DFT results

PBEsol+D3 gives Sn₂Si₂Ge₃C (No. 35) an energy of formation of 0.3 eV per atom.
SevenNet-l3i5 (machine-learned potential) gives TaNbNi (No. 69) an energy of formation of -0.2 eV per atom.
v2-sregTM gives La2InGa (P4/mmm) a theoretical band gap of 0.0 eV.
r2SCAN gives TaMo₂WN₄ (No. 38) a mean distance from Ta to its 6 nearest neighbours of 2.195 Å.